Task: estimate the r2SCAN on r2SCAN+rVV10 geometries result for a (001)-oriented freestanding β-Ga₂O₃ (C2/m) film 6 cation layers thick (indexing cell 12.2 × 3.0 × 5.8 Å, surface cell 2×1, H₂O coverage per face: 4 per 37 Å²) (remark: not checked against measurements).
Answer: energy relative to the bulk β (C2/m) phase and free H2O at 0 K -160.0 meV per cation